| Formula | Space group | System | Functional | Remark | Result |
|---|---|---|---|---|---|
| substitutional F at the O site in an amorphous SiO<sub>2</sub> stack between TaN(001) electrodes with 4.0 extra O/nm² | - | mixed Si/Ta site (1 Si, 1 Ta), 2.5 Å from the electrode's outermost plane at interface 1, 8.0×10¹³ cm⁻² | LAK | one site in one model; not checked against measurements | E<sub>form</sub> (E<sub>F</sub> = electrode Fermi level, μ referenced to molecular F<sub>2</sub> and O<sub>2</sub>) 0.39 eV |
| platinum dialuminide | Fm-3m | CaF2 prototype, tensile axis ∥ [100], all other σ<sub>ij</sub> = 0 | RPBE | past the first instability in r2SCAN | true stress σ at a tensile strain of 55% 32.4 GPa; true stress σ at a tensile strain of 57.5% 32.1 GPa; true stress σ at a tensile strain of 60% 31.6 GPa |
| monoclinic HfO2 | P21/c | vacancy of O next to interstitial H, charge -1, at a 4-fold site of O, C1 symmetry | DFT-r2SCAN | - | defect bond length d_H-Hf (shortest) 1.968 Å; net μ<sub>spin</sub> 0 μ_B |
| As-doped 2H-WSe<sub>2</sub> (P63/mmc, 6.25% of Se sites substituted, 2.0×10²¹ cm⁻³) | - | neutral dopants periodically arranged in the layered bulk, cell fixed to the undoped r2SCAN+rVV10 one, spin-orbit interaction omitted | LAK on r²SCAN+rVV10 geometries | not checked against measurements; the sampled k-points may miss some valleys | E<sub>V</sub> − E<sub>F</sub> (undoped host with the same number of holes in jellium) 0.478 eV |
| beta-gallium oxide | C2/m | substitutional Fe impurity at the Ga site (FeGa), S = 5/2 center of charge 0 and roughly Cs symmetry, on the Ga site coordinated by 6 O at 2.00 Å on average | PBEsol on HSE06 geometries | - | N↑ − N↓ summed over all Fe atoms 4.06 electrons; N↑ − N↓ summed over all Ga atoms 0.07 electrons; N↑ − N↓ summed over all O atoms 0.88 electrons |
| am-InGaZnO<sub>4</sub> | - | Ga atom (bonded to 4 O; 3.66 Å from the defect) at an O vacancy (charge 0; the missing O was bonded to 1 Ga and 2 Zn; nearest metals Zn at 1.8 Å, Zn at 2.4 Å, Ga at 3.5 Å, Zn at 3.6 Å and Zn at 3.6 Å) | HSE06 on r²SCAN geometries | such values missed their lab check; a learned potential made the glass; it may ionize in a larger cell; includes a lasting rearrangement of the glass | ⁷¹Ga quadrupole coupling constant (C_Q) -7.8 MHz |
| loss of Cl⁻ from gaseous AuCl(C<sub>2</sub>H<sub>4</sub>)⁻ to give Au(C<sub>2</sub>H<sub>4</sub>) | - | - | ωB97M-V//ωB97X-D3(BJ) | not checked against measurements | dissociation energy at 0 K 1.70 eV |
| a-SiO<sub>2</sub> with an OH site density of 4.1 sites/nm² | - | reaction Ru(chd)(CO)3 → Ru(chd)(CO)2* + CO (Ru(chd)(CO)3 = tricarbonyl(1,3-cyclohexadiene)ruthenium) at a full inhibitor layer of trimethoxy(propyl)silane (bound by Si(nPr)(OMe)3 + H* → SiC5H13O2* + CH4O; 2.8 per nm²), simulation cell cross-section 1.45 nm² | ωB97M-V//r²SCAN+rVV10 | not checked against measurements; from a constrained structure, not a true saddle; one patch of a glass that a learned potential made; the slab has a lower form | transition-state energy referenced to the reactants at infinite separation 3.12 eV; energy barrier with respect to the adsorbed state 3.78 eV; ΔE<sub>TS</sub> = E<sub>TS</sub>(with inhibitor) − E<sub>TS</sub>(without inhibitor), best site on each surface 2.53 eV |
| clean Cu(111) | - | reaction [C4H9S]* + HfCp2Cl2 → Cl* + [C4H9S]Hf(C5H5)2Cl (HfCp2Cl2 = dichlorobis(cyclopentadienyl)hafnium) at a full inhibitor layer of butanethiol (bound by BuSH → C4H9S* + ½ H2; 6.1 per nm²), lateral cell area 1.48 nm², under 10 Pa of gas | transition-state theory on rev-vdW-DF2//r²SCAN+rVV10 | not checked against measurements; a structure isn't fully relaxed; an inhibitor lifts off the surface, over an unknown barrier; from a constrained structure, not a true saddle; its electronic state is in doubt; with estimated vibrations | Arrhenius activation energy at 250 °C, relative to the adsorbed state 2.85 eV; log10 of the rate constant from the adsorbed state in s⁻¹ at 250 °C -14.8; log10 γ (γ = reaction probability per collision) at 250 °C -29.4 |
| a (001) superlattice of perovskite SrTiO3 and BaTiO3 | - | 1 and 1 cation planes in turn, stress-free | HSE06 on r²SCAN+rVV10 geometries | not checked against measurements | relative energy ΔE referenced to 0.5 perovskite SrTiO<sub>3</sub> and 0.5 perovskite BaTiO<sub>3</sub> 13.5 meV per formula unit |
| a-GaZnO (Ga:Zn = 2:1) | - | O atom (bonded to 1 Ga and 3 Zn; 3.87 Å from the defect) at an O vacancy holding two H (charge +2; as one H on metal and a hydroxyl; the missing O was bonded to 3 Ga; nearest metals Ga at 1.6 Å, Ga at 2.0 Å, Ga at 2.7 Å, Ga at 3.4 Å and Ga at 3.4 Å) | DFT-r2SCAN | such values missed their lab check; a learned potential made the glass; includes a lasting rearrangement of the glass | ¹⁷O C_Q 4.78 MHz; asymmetry parameter of the nuclear quadrupole interaction 0.62 |
| amorphous Si<sub>3</sub>N<sub>4</sub> with surface densities of 4.3 NH<sub>2</sub> and 4.3 NH per nm² | - | reaction N-H* + MoO2Cl2 → N-MoO2Cl* + HCl at a full inhibitor layer of benzoic acid (bound by PhCOOH + NH2* → C7H5O2* + NH3; 4.3 per nm²), less one molecule per cell,, lateral cell area 1.16 nm², under 10 Pa of gas | transition-state theory on r²SCAN+rVV10 | not checked against measurements; an unconfirmed saddle; its edge-sharing tetrahedra may be unusually reactive; one patch of a glass that a learned potential made; the slab has a lower form; with estimated vibrations | Arrhenius activation energy at 400 °C, relative to the adsorbed state 1.01 eV; log₁₀ of the Arrhenius prefactor for the surface reaction starting from the adsorbed state, in s⁻¹, at 400 °C 12.0; log10 of the rate constant from the adsorbed state in s⁻¹ at 400 °C 4.4; log10(k_−1/s⁻¹) for the reverse step at 400 °C 10.9; log10 γ (γ = reaction probability per collision) at 400 °C -8.4 |